Calculated properties

HISS predicts that a thin (001)-oriented layer of CaLiAs (~8 Å thick, outermost Ca replaced by Cd) has a calculated band gap of 1.81 eV. HSE06 hybrid DFT gives RhCr8 (101) [I4/mmm] (5.4 Å thick film) a calculated band gap of 0.00 eV. optB88-vdW gives the (0001) surface of RhZn2Ga [P63/mmc] (4.0 Å film) a calculated band gap of 0.00 eV. r2SCAN+SOC predicts that Zr3Ir2PdAl3 [P-62m] has a calculated band gap of 0.00 eV.